DFT results

When SiGe (F-43m) at a substitutional P doping level of 3.7×10²⁰ cm⁻³ (Si-site dopant fraction x = 1.56%) (ordered alloy, periodic array of neutral dopants, at the undoped r2SCAN lattice, no spin-orbit coupling) is calculated with DFT-r2SCAN (remark: the same calculation in HSE06 missed its lab check), the calculated ΔEg (undoped host, same electron density, jellium background) is -0.004 eV, the m*e,opt of the undoped host at matched carrier density with jellium compensation is 0.333 m₀ and the unscreened plasma frequency of the undoped host with the same number of electrons in a jellium background is 1.23 eV.